DFT results

DFT-PBE predicts that lead on the gallium site in ordered In0.5Ga0.5P [Pmn2_1, #31] (-2.25% biaxial strain in the (001) plane, 1/8 doping) has a length of lattice vector a of 3.953 Å, a b lattice parameter of 7.944 Å, a lattice constant c of 5.968 Å, a ⟨d⟩ from the doped site to its 4 NNs of 2.682 Å and an atomic volume change ΔΩ/Ω_0 of 2.058 %.
PBE+D3(BJ) predicts that a nanosheet of BiSbS3 [P2_1/m, #11] (2L) has an effective mass of electrons of 0.16 m_0.